Calculated properties

[DFT (PBEsol)] Ta6NbWC8 (space group Immm, #71), neutral Ta-site vacancy (site 1 of 3), 32-atom cell: density of states N(E) averaged over approximately E_F ± 0.4 eV = 0.306 states/eV per atom
[HSE12] Sc4ZrO (space group P-1), neutral Zr interstitial, 36-atom cell: density of states N(E) averaged over approximately E_F ± 0.4 eV = 0.593 states/eV per atom
[DFT (r2SCAN)] Y3Pt2Ni (space group P21/m, #11), neutral Pt-on-Ni antisite defect, 24-atom cell: density of states N(E) averaged over approximately E_F ± 0.4 eV = 0.605 states/eV per atom
[hybrid DFT (HSE06)] Mg4RhCu3 (space group P4/mmm, #123), Au substitutional on Rh, 1 in 4: density of states N(E) averaged over approximately E_F ± 0.4 eV = 0.307 states/eV per atom